Computed values

Q: What does transition-state theory on HSE06-D3(BJ)//r2SCAN+rVV10 give for the reaction [C2H3O2]* + AlMe3 → Me* + [C2H3O2]AlMe2 (AlMe3 = trimethylaluminium) at a full inhibitor layer of acetic acid (bound by AcOH + OH* → C2H3O2* + H2O; 3.4 per nm²) on amorphous SiO2 with 4.1 OH/nm² (1.45 nm² supercell, gas pressure 10 Pa) (remark: not checked against measurements; from a constrained structure, not a true saddle; one patch of a glass that a learned potential made; the slab has a lower form; with estimated vibrations)?
A: The log10 of the rate constant of the reaction from the adsorbed state in s⁻¹ (250 °C) is 1.2.